Si [Fd-3m], uniaxial tension along [100] superimposed on a constant hydrostatic pressure of 8 GPa, other stress components relaxed, stress and strain relative to the hydrostatic state by HSE06 on r²SCAN geometries (remark: past the first instability in r2SCAN; on a coarse k-mesh that may miss the band edges) -> band gap (at r2SCAN's highest stress) 0.00 eV